* alpha-cristobalite SiO$_2$ (101) surface, single silanol coverage 4.9 /nm², reaction O-VO(OiPr)2* + H2O + H2O → O-VO(OH)(OiPr)* + iPrOH + H2O (co-reactant's ligand exchange; following O-H* + VO(OiPr)3 → O-VO(OiPr)2* + iPrOH; the grafted V is bonded to one O of the surface), surface supercell of 1.63 nm²: rev-vdW-DF2//r2SCAN+rVV10 (remark: r2SCAN+rVV10 missed its lab check on barriers; a higher saddle may lie on the way) E$_a$ from the adsorbed state 0.83 eV, energy of the transition state above the separated reactants -0.45 eV, ΔE‡_rev (adsorbed products) 0.24 eV, effective energy barrier including the desorption step (largest climb from any state to any later state) 1.69 eV